Computed values

## clean RuAl(110), C atom (bonded to H and 2 C, and to Al and Ru of the surface; one of 2 alike) of intact adsorbed RuCp2, at a coverage of 1.00/nm²
r2SCAN on r2SCAN+rVV10 geometries results
remark: partly dissociated, with a bond stretched by over 18%; at best metastable, as a reacted form is lower
ground-state partial charge on C from Bader analysis: -0.42 e
Bader charge on C in the core-hole state, including the charge of the hole: -1.22 e
Bader electrons gained by the adsorbate upon core-hole creation (overestimates the charge transfer): 0.84

## clean Al(111) surface, C atom (bonded to 3 H and C; one of 4 alike) of intact adsorbed Hf(NEtMe)4, at a coverage of 0.69/nm²
r2SCAN on r2SCAN+rVV10 geometries results
ground-state partial charge on C from Bader analysis: 0.01 e
initial-state C 1s CLS range over like atoms (max − min): 0.40 eV